NH2/H-terminated AlN(10-10) (one NH2 per surface Al, one H per surface N), reaction N-H* + AlH3(NEtMe2) → N-AlH2(NEtMe2)* + H2 (first ligand exchange), 0.93 nm² supercell | r2SCAN+rVV10 | highest occupied level of the slab (after the step, with any gaseous product gone, relative to vacuum) -4.52 eV | lowest unoccupied level of the slab (after the step, with any gaseous product gone, relative to vacuum) -0.78 eV | change in the cell's outward dipole (after the step, with any gaseous product gone, from the surface before the step) 0.36 e Å
niobium trialuminide (I4/mmm), P_i diffusion | PBEsol on rescaled r2SCAN geometries (remark: not checked against measurements) | migration barrier for diffusion in three dimensions (without zero-point energy) 0.84 eV | migration barrier for diffusion in three dimensions (with zero-point energy from r2SCAN) 0.82 eV
amorphous SiO2 with a surface OH density of 4.1 nm⁻², band of the bend of OH bonded to Si (mixed with the Si-O stretch of OH bonded to Si; 3 modes per cell) at the reacting site after the step O-H* + O-HfBr3* → (O)2HfBr2* + HBr (earlier: HfBr4 binds at O-H and loses Br as HBr), cell area 1.5 nm² | DFT-PBEsol (remark: not checked against measurements; one small patch, and a learned potential made the glass; the product may have lower forms; less sure, as it couples to atoms that were held) | infrared intensity (per cell, field normal to the surface) 77 km/mol
2D α-In2Se3-like GaInSe2Te with the bottom-to-top atomic sequence Se-Ga-Te-In-Se, relaxed from a polar starting structure with the fourfold-coordinated metal at the bottom and the sixfold-coordinated one on top | DFT-PBEsol (remark: not checked against measurements) | lattice constant 3.988 Å